DFT results

Task: estimate the r²SCAN result for Na2CdTe2 (Ibam).
Answer: D_calc 4.35 g/cc, ΔE vs. competing phases 27 meV per atom and cohesion energy 2.44 eV per atom

Q: What does r²SCAN give for Ca2Pd3Ge (R-3m)?
A: The ΔH_f is -0.81 eV per atom.

Task: estimate the HSE result for Cs24Cr7O25(SeO3) (P1) (remark: the magnetic order is undecided).
Answer: magnetic moment per atom 0.03 μB/atom

Q: What does r2SCAN+rVV10 give for the (110) surface of RbBiO2 (C2/c)?
A: The E_surf is 0.37 J/m^2.

Task: estimate the RPBE result for the orthorhombic Zr2ZnN(010) surface (Cmcm) (slab: large).
Answer: OH adsorption energy (RPBE) -1.241 eV

Task: estimate the r²SCAN result for hexagonal CaPd2In (P63/mmc).
Answer: ΔH_f -0.72 eV per atom

Q: What does r²SCAN give for monoclinic Zr6N5 (C2/m)?
A: The shear modulus is 123 GPa and the Young's modulus of elasticity is 313 GPa.

Q: What does HSE give for monoclinic Rb2Ca2O3 (P21/c)?
A: The average volume per atom is 20.8 Å3/atom.

Q: What does r²SCAN give for tetragonal Nb7SbSi8O32 (I-42m)?
A: The D_calc is 4.82 g/cc, the ΔE vs. competing phases is 150 meV per atom and the cohesion energy is 6.39 eV per atom.

Task: estimate the HSEsol result for La3GaSe6 (Cmc21).
Answer: calculated direct band gap 2.45 eV, D_calc 5.56 g/cc and ΔE vs. competing phases 14 meV per atom

Task: estimate the a search for surface states (r2SCAN) result for monoclinic Ga5As3Te3 (Cm) (remark: may differ on a face or cut of like energy; a narrow gap among heavy atoms, without spin-orbit coupling).
Answer: calculated total in-gap energy width of surface states 0.00 eV, calculated band gap narrowing due to occupied surface states 0.00 eV and calculated intrusion of empty surface bands into the bulk gap 0.00 eV

Task: estimate the r²SCAN result for Sc2Se (Pnma).
Answer: γ (most stable face and termination) 0.79 J/m^2